Within r²SCAN, Y3GeO5(OH)3 (space group P21/m) is found to have an electron band mass of 0.52 m_e. Within r²SCAN+rVV10, RbSbTe2 (space group R-3m) is found to have an electron band mass of 0.18 m_e. Within r²SCAN+rVV10, Li2BaTiSe4 (space group I-42m) is found to have an electron band mass of 2.70 m_e. MnGe3Br8 (space group R-3m) was studied in r²SCAN+U+rVV10, where its electron band mass equals 0.48 m_e. Within r²SCAN+rVV10, La3YTe6 (space group P21/c) is found to have an electron band mass of 1.20 m_e. Within r²SCAN+rVV10, AuCl3 (space group P21/c) is found to have an electron band mass of 2.70 m_e. CsTlTiO3 (space group Cmcm) was studied in r²SCAN, where its electron band mass equals 1.70 m_e. Within r²SCAN+U, MgIn2CrF6 (space group I4/mmm) is found to have an electron band mass of 0.50 m_e. NaRhF5 (space group C2/c) was studied in r²SCAN, where its electron band mass equals 21.00 m_e. Cs2BaBe2F8 (space group R-3m) was studied in r²SCAN, where its electron band mass equals 0.52 m_e. Ba4SbAsI2 (space group P2/m) was studied in r²SCAN+rVV10, where its electron band mass equals 0.43 m_e. Cu2CrSiS4 (space group I-42m) was studied in r²SCAN, where its electron band mass equals 1.20 m_e. Cm2SnI2 (space group P-3m1) was studied in r²SCAN+rVV10, where its electron band mass equals 0.36 m_e. Within r²SCAN+U, Li4CoO4 (space group P-1) is found to have an electron band mass of 41.00 m_e. Within r²SCAN+U, CdNi(TeO3)2 (space group P1) is found to have an electron band mass of 2.30 m_e. Within r²SCAN+rVV10, Sb2Te2S (space group R-3m) is found to have an electron band mass of 0.12 m_e. Within r²SCAN, Zn2(SO3)(SO4) (space group P-1) is found to have an electron band mass of 0.77 m_e. RbGeON (space group Pca21) was studied in r²SCAN, where its electron band mass equals 0.34 m_e. Rb2SeO4 (space group Pnma) was studied in r²SCAN, where its electron band mass equals 0.55 m_e. Within r²SCAN, Rb2Dy4Cu4S9 (space group C2/m) is found to have an electron band mass of 0.69 m_e. Er3SiO4(SeO3)2F (space group Pnna) was studied in r²SCAN, where its electron band mass equals 3.10 m_e. HgAl2Br8 (space group C2/m) was studied in r²SCAN+rVV10, where its electron band mass equals 1.10 m_e. SrBi2S4 (space group R-3m) was studied in r²SCAN+rVV10, where its electron band mass equals 0.33 m_e. Within r²SCAN+rVV10, KEu2I5 (space group P21/c) is found to have an electron band mass of 1.60 m_e.